Computed values

Formula & System & Theory & Remark & Ti(film)–Al(electrode) contacts per unit interface area [per nm²] & Length of the shortest contact between titanium in the film and aluminum in the electrode [angstrom] & Average Ti–Al contact length (Ti in the film, Al in the electrode) [angstrom] \\
\hline
CoAl(001)/BaTiO$_{3}$(001)/CoAl(001) capacitor (P4mm film, Co-terminated electrodes) under short-circuit boundary conditions & 17 cation planes thick, ending in TiO2, CsCl-type CoAl strained to fit the film, abrupt single-domain model, at the interface that the polarization points toward & r²SCAN+rVV10 & not checked against measurements & 6.4 & 3.10 & 3.10 \\
NiAl(001)/BaTiO$_{3}$(001)/NiAl(001) capacitor (P4mm film, Ni-terminated electrodes) under short-circuit boundary conditions & 17 cation planes thick, ending in TiO2, CsCl-type NiAl strained to fit the film, abrupt single-domain model, at the interface that the polarization points toward & r²SCAN+rVV10 & not checked against measurements & 6.4 & 3.22 & 3.22 \\